First-principles data

[DFT-r2SCAN] a-In-Ga-O (cation ratio In:Ga = 1:5), Ga atom (with a share of the trapped electrons; neighbours O at 1.94, 1.98, 2.04 and 2.10 Å; nearest metal Ga at 2.55 Å; 1.72 Å from the defect) at an O vacancy (charge 0; the missing O was bonded to 3 Ga; nearest metals Ga at 1.4 Å, Ga at 1.7 Å, Ga at 2.8 Å, Ga at 3.1 Å and Ga at 3.3 Å) (remark: not checked against measurements; a learned potential made the glass; includes a lasting rearrangement of the glass; with the core hole its sign may differ): initial-state Ga 1s binding energy relative to the average for gallium in the defect-free film = 0.33 eV, defect-induced initial-state shift in the Ga 1s binding energy of the same atom = 0.03 eV